Within r²SCAN+rVV10, a polar o-phase (Pca21) HfO2 (110) film with 16 layers of metal ions and vacuum on both sides (bulk polarization along c, pristine surfaces) (remark: not checked against measurements) is found to have a surface formation energy (mean of both faces) of 2.08 J/m², a ΔE vs. bulk monoclinic (P21/c) of 340.3 meV per cation, a bulk energy difference ΔE, parent phase minus monoclinic (P21/c) phase of 44.8 meV per cation and an abs. face-to-face vacuum-level offset of 0.01 eV.

Within r²SCAN on r²SCAN+rVV10 geometries, a t-Hf0.5Zr0.5O2 (110) slab in vacuum (P42/nmc, 8 cation layers) (indexed on a 3.6 × 3.6 × 5.2 Å cell, Hf and Zr in alternate planes, in-plane lattice relaxed, with areas as cut, bare) (remark: not checked against measurements) is found to have a surface formation energy (mean of both faces) of 1.74 J/m², a ΔE vs. bulk monoclinic (P21/c) of 471.0 meV per cation, a bulk energy difference ΔE, parent phase minus monoclinic (P21/c) phase of 114.1 meV per cation and an abs. face-to-face vacuum-level offset of 0.01 eV.